DFT results

- monoclinic AgUVO6 (P2_1/c, No. 14): r²SCAN average QTAIM atomic volume of Ag 20.6 Å3, average QTAIM atomic volume of U 14.1 Å3, average QTAIM atomic volume of V 7.1 Å3, average QTAIM atomic volume of O 14.8 Å3
- orthorhombic CaAuAl4 (Cmcm, No. 63): r²SCAN average QTAIM atomic volume of Ca 13.7 Å3, average QTAIM atomic volume of Au 36.2 Å3, average QTAIM atomic volume of Al 16.3 Å3
- cubic NaSr4B3N6 (Im-3m, No. 229): r²SCAN average QTAIM atomic volume of Na 7.3 Å3, average QTAIM atomic volume of Sr 17.9 Å3, average QTAIM atomic volume of B 3.7 Å3, average QTAIM atomic volume of N 20.7 Å3
- monoclinic KSbCl4 (C2/c, No. 15): r²SCAN+rVV10 average QTAIM atomic volume of K 21.1 Å3, average QTAIM atomic volume of Sb 20.0 Å3, average QTAIM atomic volume of Cl 32.2 Å3
- orthorhombic ScPt2 (Pnma, No. 62): r²SCAN average QTAIM atomic volume of Sc 9.5 Å3, average QTAIM atomic volume of Pt 19.9 Å3
- tetragonal CaLaPd5As2 (P4/mmm, No. 123): r²SCAN average QTAIM atomic volume of Ca 11.9 Å3, average QTAIM atomic volume of La 21.0 Å3, average QTAIM atomic volume of Pd 19.4 Å3, average QTAIM atomic volume of As 18.2 Å3
- rhombohedral Ti3CoBe8 (R3m, No. 160): r²SCAN average QTAIM atomic volume of Ti 10.7 Å3, average QTAIM atomic volume of Co 16.4 Å3, average QTAIM atomic volume of Be 8.3 Å3
- Ni6In2N (P4/mmm): r²SCAN average QTAIM atomic volume of Ni 11.6 Å3, average QTAIM atomic volume of In 15.0 Å3, average QTAIM atomic volume of N 7.9 Å3
- orthorhombic La3Co2Sn7 (Cmmm, No. 65): r²SCAN average QTAIM atomic volume of La 23.6 Å3, average QTAIM atomic volume of Co 16.4 Å3, average QTAIM atomic volume of Sn 27.6 Å3
- tetragonal S4N2 (P4_2nm, No. 102): r²SCAN+rVV10 average QTAIM atomic volume of N 14.6 Å3, average QTAIM atomic volume of S 21.8 Å3
- YPd4Sn12 (Im-3): r²SCAN average QTAIM atomic volume of Y 20.4 Å3, average QTAIM atomic volume of Pd 21.5 Å3, average QTAIM atomic volume of Sn 26.0 Å3
- CaYIr2Ge4 (Immm): r²SCAN average QTAIM atomic volume of Ca 12.1 Å3, average QTAIM atomic volume of Y 16.1 Å3, average QTAIM atomic volume of Ir 23.8 Å3, average QTAIM atomic volume of Ge 18.9 Å3